Q: What does SevenNet-l3i5 (machine-learned potential) give for PdNi₅Al₆ (C2/m) (-1.5% biaxial strain in the (010) plane)?
A: The mean atomic volume is 12.5 Å³ per atom.

Task: estimate the LAK result for PtIr₃ (P2/m).
Answer: mean atomic volume 15.4 Å³ per atom